compound; symmetry; system; method; remark; result
Sn5Si2Ge7; R3m; neutral Ge vacancy (site 4 of 7), 42-atom cell; r2SCAN; -; electronic density of states near the Fermi level (within about 0.4 eV) 0.181 states/eV per atom
MgAg6Al; P4/mmm; Cd substituting for Al, 1 in 4; HSE06; -; substitutional energy -0.02 eV
Hf₃Ti₂In; -; (010)-oriented slab, ~13 Å thick ({110} of the parent tetragonal lattice), outermost Ti replaced by Mn; PBEsol; -; work function φ 3.85 eV
Ti3V2N4; C2/m; -; PET-OMAD-S (machine-learned potential); -; average volume per atom 9.8 Å³/atom
ordered NiSe₁.₅S₀.₅; C2/m, #12; -; rVV10; -; formation energy -0.29 eV atom⁻¹
MgLa₇; Fm3̄m, #225; -; LDA; -; electronic density of states near the Fermi level (within about 0.4 eV) 1.225 states/eV per atom
Ag₂Cu₅(101̄1) surface; R3̄m, #166; 11.5 Å thick layer; PBEsol; -; surface formation energy 1.25 J/m²
NiS₆F₂; C2/m, #12; two-dimensional crystal, 2L; rVV10; not the ground state; "mean nearest-neighbour (NN) spacing 2.112 Å; thickness d from the bottommost to the topmost atom 8.985 Å; average interlayer distance d 5.532 Å"
V₅Cr₄Ni(101) surface; P4/mmm, #123; 11.3 Å thick layer; HSE06; -; work function φ 3.62 eV
Fe3PtPd2; Cmmm; neutral Pt vacancy, 36-atom cell, from the pure elements; SevenNet-l3i5 (machine-learned potential); -; formation energy E_f 2.71 eV
In2SnO5; Cmcm; (001) surface, 5.2 Å film; HSE06; -; theoretical electronic band gap 2.24 eV
Y₂Ir₃Si₅; C2/c, #15; substitutional Ga on the Si site (Ga_Si) (site 3 of 3), sublattice concentration 1/20; optPBE-vdW; doubtful: it includes the strain energy of another functional's geometry; substitutional energy 0.48 eV
CuBS2; I-42d; Zr substituting for Cu, 1 in 10; HSE06; doubtful: it includes the strain energy of another functional's geometry; substitutional energy 2.55 eV
C14 Be₂W; -; neutral W-on-Be antisite (W_Be) (site 2 of 2), periodic cell with 36 atoms; r2SCAN; -; electronic density of states near the Fermi level (within about 0.4 eV) 0.282 states/eV per atom
ordered Cr₃Sn₀.₅Si₀.₅; Pm3̄, #200; -; HSE06; -; average volume per atom 12.4 Å³/atom
ZrS; P4/nmm; Pd substituting for Zr, 1 in 16; r2SCAN; doubtful: the cells may differ in a second way, such as a distortion that only some of them made, so their differences needn't come from the stated change; "cell length a 3.611 Å; lattice parameter c 5.556 Å; avg. dopant–NN distance (6 neighbors) 2.715 Å; lattice volume change on a per-atom basis 0.630 %"